Simulation summary

HSE06 on r2SCAN geometries gives the 24 Zn atoms in reduced-density amorphous InGaZnO4 (ρ = 4.75 g cm⁻³) (defect-free, quenched sample 4) (remark: such values missed their lab check; a learned potential made the glass) a mean absolute ⁶⁷Zn quadrupolar coupling constant C_Q over all sites of 27.6 MHz and a mean zinc-67 quadrupolar coupling magnitude C_Q for the 22 atoms with 4 oxygen nearest neighbours of 25.6 MHz.